DFT results

Task: estimate the r²SCAN+rVV10 result for BiSrRb [P4/nmm, #129].
Answer: magnetic moment per atom 0.00 μB/atom

Q: What does DFT (PBE) give for ReB [P-6m2, #187]?
A: The magnetic moment per atom is 0.00 μB/atom.

Task: estimate the DFT (PBE) result for Sm3B2N4 [Immm, #71] (remark: 4f moments left out).
Answer: magnetic moment per atom 0.00 μB/atom

Task: estimate the DFT (r2SCAN) result for TlYF6 [P21/m].
Answer: magnetic moment per atom 0.00 μB/atom

Q: What does r²SCAN+rVV10 give for Ca(OH)2 (slaked lime) [Pca2_1, #29]?
A: The magnetic moment per atom is 0.00 μB/atom.

Task: estimate the DFT (r2SCAN) result for Ni2Co2B [Ibam, #72].
Answer: magnetic moment per atom 0.85 μB/atom

Q: What does DFT (r2SCAN) give for ReSi (rhenium monosilicide) [Pm-3m, #221]?
A: The magnetic moment per atom is 0.00 μB/atom.

Q: What does r²SCAN+rVV10 give for VCsBr3 [P6_3/mmc, #194]?
A: The magnetic moment per atom is 0.00 μB/atom.

Task: estimate the DFT (r2SCAN) result for AlAsO4 [Pnc2].
Answer: magnetic moment per atom 0.00 μB/atom

Q: What does DFT (r2SCAN) give for BaSnF4 (barium tetrafluorostannate) [P4/mmm, #123]?
A: The magnetic moment per atom is 0.00 μB/atom.

Q: What does DFT (r2SCAN) give for MnRhSb [P4/nmm] (remark: the magnetic order is undecided)?
A: The magnetic moment per atom is 0.00 μB/atom.
Experiment gives MnRhSb (C1_b half-Heusler, F-43m) a saturation moment per atom of 1.21 μB.

Q: What does DFT (r2SCAN) give for OsCrBa2O6 [R3m, #160]?
A: The magnetic moment per atom is 0.00 μB/atom.

Task: estimate the DFT (r2SCAN) result for Li2CoMn3O8 [R3m].
Answer: magnetic moment per atom 0.43 μB/atom

Task: estimate the r²SCAN+U result for VLiO2 [P-1, #2].
Answer: magnetic moment per atom 0.00 μB/atom

Q: What does DFT-LDA give for Zr2Mg3N3 [I4/mmm, #139]?
A: The magnetic moment per atom is 0.00 μB/atom.

Q: What does r²SCAN+rVV10 give for AlCuNiZr [F-43m, #216]?
A: The magnetic moment per atom is 0.00 μB/atom.